W5Mo5Ge6 in P1, neutral W-on-Mo antisite (6-fold site), 32-atom cell
functional: DFT (r2SCAN)
density of states within about 0.4 eV of the Fermi energy: 0.603 states/eV per atom

YCu4Zn2 in I4/mmm, (101) surface, 11.6 Å film
functional: hybrid DFT (HSE06)
density of states within about 0.2 eV of the Fermi energy: 0.409 states/eV per atom